[DD-PBE0] peroxo defect of charge +2 arising from hole self-trapping in noncrystalline Ga-Zn oxide (Ga:Zn molar ratio 5:1), on atoms within a few Å of an O site at the top of the valence band, originally bonded to Ga at 1.75 Å, Ga at 1.79 Å (remark: a learned potential made the glass; not checked against measurements, and a related check on crystals missed; a single hole may be bound too weakly; one site in one model): effective U parameter (correlation energy) = -0.33 eV
[HISS] oxygen interstitial (O_i) in a-In-Ga-Zn-O with In:Ga:Zn = 5:1:6, at a site where it rests at charge 0 as a peroxide ion, with O bonded to In at 2.20 Å, In at 2.28 Å, In at 2.55 Å, and O bonded to In at 2.23 Å, In at 2.28 Å, Zn at 2.40 Å (remark: a learned potential made the glass; not checked against measurements, and a related check on crystals missed; a single hole may be bound too weakly; one site in one model; includes a lasting rearrangement of the glass): effective U parameter (correlation energy) = -1.79 eV